First-principles data

## the reaction RuCl2(CO)2* → RuCl(CO)2* + Cl* on Ru(0001)
optB88-vdW//rev-vdW-DF2 results
remark: the same calculation in rev-vdW-DF2 missed its lab check
energy barrier for the surface reaction from the adsorbed initial state: 0.12 eV

## the reaction CC(O)CC(C)O* → CC(C)O* + CCO* on Mo(321)
optB88-vdW//rev-vdW-DF2 results
remark: the same calculation in rev-vdW-DF2 missed its lab check
energy barrier for the surface reaction from the adsorbed initial state: 1.28 eV